Formula	Space group	Method	ε1 at 633 nm	Im(ε) at 633 nm
AuSbSe	Cm, no. 8	r2SCAN+rVV10	2.5	24
LaRh6In5	Cmmm, no. 65	DFT (r2SCAN)	4.3	21
Sc5Ga2Ge2	Cmce	DFT (r2SCAN)	-0.33	14
Ba2Ag3Zn4Al	P-4m2, no. 115	DFT (r2SCAN)	-14	13
W2Rh3B5	Imm2, no. 44	DFT (r2SCAN)	2.3	26
Y2Ir5SnSi2	P4/mbm, no. 127	DFT (r2SCAN)	5.5	15
La2Ir2Ge2C	C2/m, no. 12	DFT (r2SCAN)	6.4	17
HfZr3Cu4	Cm, no. 8	DFT (r2SCAN)	-7.4	18
TiAu4Zn	C2/m, no. 12	DFT (r2SCAN)	3.9	24
Sc2HfNi	Cmcm	DFT (r2SCAN)	-0.68	17
CaAg2Au4Ga	R-3m, no. 166	DFT (r2SCAN)	-17	19
Sn6PSe3S2	C2/m, no. 12	r2SCAN+rVV10	18	33